Computed values

Formula; Symmetry; System; Method; Remark; Result; experimental value
ordered Sn₀.₁₂₅Si₀.₈₇₅; P3m1; +2% biaxial strain in the (0001) plane, other dimensions held; PBEsol; -; "electronic density of states near the Fermi level (within about 0.2 eV) 0.085 states/eV per atom; E(ε) − E(0) 10.30 meV/atom; direction-averaged in-plane stress σip (positive for tension) 3.753 GPa"; -
TiWC; P3m1; -; PBE; -; "electronic density of states near the Fermi level (within about 0.2 eV) 0.326 states/eV per atom; avg. Fermi velocity vF 2.209 10⁵ m/s"; -
niobium phosphide (NbP); P6̄m2; -; PBEsol; -; "electronic density of states near the Fermi level (within about 0.2 eV) 0.254 states/eV per atom; avg. Fermi velocity vF 3.132 10⁵ m/s"; -
ordered Al₀.₇₅In₀.₂₅; I4/mmm; -; LDA; -; "electronic density of states near the Fermi level (within about 0.2 eV) 0.440 states/eV per atom; avg. Fermi velocity vF 14.28 10⁵ m/s"; -
PbSb; P4/mmm; -; PBEsol; doubtful; "electronic density of states near the Fermi level (within about 0.2 eV) 0.617 states/eV per atom; avg. Fermi velocity vF 11.26 10⁵ m/s"; -
NiAl₂; P3̄m1; -; revPBE; -; "electronic density of states near the Fermi level (within about 0.2 eV) 0.405 states/eV per atom; avg. Fermi velocity vF 6.117 10⁵ m/s"; -
RuPdGe; P4/nmm; -; PBEsol; -; "electronic density of states near the Fermi level (within about 0.2 eV) 1.224 states/eV per atom; spin polarisation of the electronic states near the Fermi level -0.65 %"; -
La₂TiBiO₆; P4/mmm; -; revPBE; doubtful; electronic density of states near the Fermi level (within about 0.2 eV) 0.494 states/eV per atom; -
SmPd2Ga2; I4/mmm; +1% biaxial strain in the (110) plane; LDA (VWN); -; "electronic density of states near the Fermi level (within about 0.2 eV) 2.365 states/eV per atom; spin polarisation of the electronic states near the Fermi level 79.11 %; maximum site-projected spin moment 5.600 Bohr magnetons"; -
cubic zirconium trialuminide; -; -; optB88-vdW; -; electronic density of states near the Fermi level (within about 0.2 eV) 0.468 states/eV per atom; -
Heusler LuCu₂In; Fm3̄m; +0.75% shear strain between [110] and [001]; PBEsol; -; "electronic density of states near the Fermi level (within about 0.2 eV) 0.329 states/eV per atom; avg. Fermi velocity vF 7.231 10⁵ m/s; E(ε) − E(0) 0.165 meV/atom; shear component of the stress tensor 0.445 GPa"; -
MnCu₃; Pm3̄m; -; LDA; not the ground state; "electronic density of states near the Fermi level (within about 0.2 eV) 0.820 states/eV per atom; spin polarisation of the electronic states near the Fermi level -75.95 %; maximum site-projected spin moment 3.349 Bohr magnetons"; -
ZrVTe8; P422; -; PBEsol; -; "electronic density of states near the Fermi level (within about 0.2 eV) 0.381 states/eV per atom; spin polarisation of the electronic states near the Fermi level 17.01 %; maximum site-projected spin moment 0.626 Bohr magnetons"; -
MgAg₂; Fd3̄m; on the lattice of MgCu2; PBEsol; -; electronic density of states near the Fermi level (within about 0.2 eV) 0.423 states/eV per atom; -
Hf₂RuNiSi₂; R3̄m; -; r2SCAN; doubtful; electronic density of states near the Fermi level (within about 0.2 eV) 0.222 states/eV per atom; -
CaCuO₂; P4/mmm; -; r2SCAN; -; "electronic density of states near the Fermi level (within about 0.2 eV) 0.172 states/eV per atom; avg. Fermi velocity vF 6.824 10⁵ m/s; polycrystalline shear modulus in the Voigt-Reuss-Hill approximation 74.24 GPa; isotropic Young's modulus in the Voigt–Reuss–Hill (VRH) scheme 188.7 GPa; stiffness matrix element C11 332.2 GPa; stiffness matrix element C12 160.9 GPa"; -
NiAs-type chromium monotelluride; -; -; PBEsol; -; "electronic density of states near the Fermi level (within about 0.2 eV) 0.728 states/eV per atom; spin polarisation of the electronic states near the Fermi level 38.77 %; maximum site-projected spin moment 3.023 Bohr magnetons"; ordered moment 2.45 μB (NiAs type, for Cr)
TaFe₂; Fd3̄m; -; PBE; -; "electronic density of states near the Fermi level (within about 0.2 eV) 1.281 states/eV per atom; spin polarisation of the electronic states near the Fermi level -18.32 %; maximum site-projected spin moment 1.327 Bohr magnetons"; -
TiMo₃N₂; Imm2; -; optB88-vdW; -; electronic density of states near the Fermi level (within about 0.2 eV) 0.378 states/eV per atom; -
Co₃Pd; P4/mmm; -; LDA; -; "electronic density of states near the Fermi level (within about 0.2 eV) 1.133 states/eV per atom; avg. Fermi velocity vF 3.137 10⁵ m/s; spin polarisation of the electronic states near the Fermi level -71.41 %; maximum site-projected spin moment 1.761 Bohr magnetons"; -
InLiO; P4/mmm; at 2.5 GPa; MS2; -; electronic density of states near the Fermi level (within about 0.2 eV) 0.145 states/eV per atom; -
MnFePt₆; P4/mmm; -; PBE; -; "electronic density of states near the Fermi level (within about 0.2 eV) 0.841 states/eV per atom; spin polarisation of the electronic states near the Fermi level 0.43 %; maximum site-projected spin moment 3.822 Bohr magnetons"; -
WSnSe₄; P6̄m2; -; rev-vdW-DF2; -; "electronic density of states near the Fermi level (within about 0.2 eV) 0.331 states/eV per atom; polycrystalline shear modulus in the Voigt-Reuss-Hill approximation 16.60 GPa; isotropic Young's modulus in the Voigt–Reuss–Hill (VRH) scheme 43.49 GPa; stiffness matrix element C11 111.1 GPa; stiffness matrix element C12 26.65 GPa; stiffness matrix element C13 20.25 GPa"; -
ordered AlTe₀.₅S₀.₅; Fmmm; -; PBEsol; -; electronic density of states near the Fermi level (within about 0.2 eV) 0.118 states/eV per atom; -
WHfSe₄; P3m1; -; LDA; -; electronic density of states near the Fermi level (within about 0.2 eV) 0.299 states/eV per atom; -
Sr2SnFeO6; Fm-3m; -; LDA; -; "electronic density of states near the Fermi level (within about 0.2 eV) 0.206 states/eV per atom; spin polarisation of the electronic states near the Fermi level 52.70 %; maximum site-projected spin moment 3.242 Bohr magnetons"; -
Ni₂MnGa; Fm3̄m; -1.5% uniaxial strain along [111]; PBEsol; -; "electronic density of states near the Fermi level (within about 0.2 eV) 0.671 states/eV per atom; avg. Fermi velocity vF 4.226 10⁵ m/s; spin polarisation of the electronic states near the Fermi level -32.23 %; maximum site-projected spin moment 3.279 Bohr magnetons; E(ε) − E(0) 2.640 meV/atom; stress along the uniaxial loading direction (positive for tension) -4.902 GPa"; unstrained Ni2MnGa (Fm-3m): ordered moment 3.05 μB (for Mn, 220 K, powder neutron diffraction)
Mg₂AgCd; Fm3̄m; -; PBE; -; "electronic density of states near the Fermi level (within about 0.2 eV) 0.275 states/eV per atom; avg. Fermi velocity vF 12.62 10⁵ m/s"; -
YH2; Fm-3m; on the lattice of LaH2; PBEsol; -; "electronic density of states near the Fermi level (within about 0.2 eV) 0.281 states/eV per atom; avg. Fermi velocity vF 5.539 10⁵ m/s"; -
NbW₄; Fmmm; -2% uniaxial strain along [010]; LDA; -; electronic density of states near the Fermi level (within about 0.2 eV) 0.420 states/eV per atom; -
Fe₂PtNi; Pmm2; -1.5% biaxial strain in the (010) plane; PBEsol; -; "electronic density of states near the Fermi level (within about 0.2 eV) 0.864 states/eV per atom; avg. Fermi velocity vF 3.084 10⁵ m/s; spin polarisation of the electronic states near the Fermi level -44.58 %; maximum site-projected spin moment 2.634 Bohr magnetons; E(ε) − E(0) 8.167 meV/atom; direction-averaged in-plane stress σip (positive for tension) -7.155 GPa"; -
ordered GaAs₀.₅Sb₀.₅; R3m; +3% uniaxial strain along [0001]; r2SCAN; -; "electronic density of states near the Fermi level (within about 0.2 eV) 0.015 states/eV per atom; E(ε) − E(0) 8.478 meV/atom; stress along the uniaxial loading direction (positive for tension) 3.445 GPa"; -